Simulation summary

DFT-PBEsol predicts that AlGaTeSe4 (I-4) has a ⟨ε$_{∞}$⟩ of 10.21 and a static refractive index n(0) averaged over directions of 3.196.
DFT-PBEsol gives CsSrBi (P4/nmm, no. 129) (remark: doubtful) a ⟨ε$_{∞}$⟩ of 7.092 and a static refractive index n(0) averaged over directions of 2.663.
DFT-PBEsol predicts that In$_{2}$HfSiO$_{7}$ (Cm, no. 8) has a ⟨ε$_{∞}$⟩ of 3.748 and a static refractive index n(0) averaged over directions of 1.936.
DFT-PBEsol predicts that Cs$_{5}$AuP$_{2}$ (R$\bar{3}$m, no. 166) (remark: doubtful) has a ⟨ε$_{∞}$⟩ of 7.969 and a static refractive index n(0) averaged over directions of 2.823.